Computed values

- Co segregated at the Σ7 (321)[-111] symmetric tilt grain boundary in fcc Ir, solute swapped for an Ir atom 2.5 Å from the plane of the boundary, one per 0.83 nm² of boundary area: DFT-r2SCAN (remark: this method missed its lab check) ΔE_seg (bulk Ir substitutional reference, negative = exothermic segregation) 0.03 eV
- tin at the coincidence-lattice interface of iridium (111) with the nitrogen-terminated (111) face of TiN, on the most loosely packed Ir site, 1.02 nm²/solute, 16:13 matched surface cells, rotated 13.9°, TiN strained by 0.8%/0.8%: DFT-r2SCAN (remark: not checked against measurements; an idealized interface, with no sites tried inside the TiN) ΔE_seg (bulk Ir substitutional reference, negative = exothermic segregation) -0.89 eV